Calculated properties

compound, symmetry, system, functional, remark, result
silver gallium selenide (AgGaSe₂), #166, cell parameters taken from AgInSe₂, r²SCAN, -, wavenumber of the lowest-lying optical phonon at the Brillouin zone centre (negative if imaginary) -38.01 cm^-1
hafnium monosilicide (HfSi), #194, -, PBEsol, -, wavenumber of the lowest-lying optical phonon at the Brillouin zone centre (negative if imaginary) 80.25 cm^-1
AlMnAgTe₃, #8, -, PBEsol, not the ground state, wavenumber of the lowest-lying optical phonon at the Brillouin zone centre (negative if imaginary) 31.25 cm^-1
Na₂H₂SSe, #6, -, PBEsol, -, wavenumber of the lowest-lying optical phonon at the Brillouin zone centre (negative if imaginary) 59.95 cm^-1; average ε_∞ 3.788; long-wavelength index of refraction (isotropic average) 1.946
CdZnMg₄Se₆, #12, -, PBEsol, -, wavenumber of the lowest-lying optical phonon at the Brillouin zone centre (negative if imaginary) 44.10 cm^-1
NiTi₃, #223, -, PET-OMat-S (machine-learned potential), -, wavenumber of the lowest-lying optical phonon at the Brillouin zone centre (negative if imaginary) 138.3 cm^-1
AlTi₂N, #194, "[1-100] axis strained by +2%, remaining dimensions unchanged", HSE06, -, wavenumber of the lowest-lying optical phonon at the Brillouin zone centre (negative if imaginary) 108.4 cm^-1
VNaOCl₄, #5, -, BEEF-vdW, -, wavenumber of the lowest-lying optical phonon at the Brillouin zone centre (negative if imaginary) 57.42 cm^-1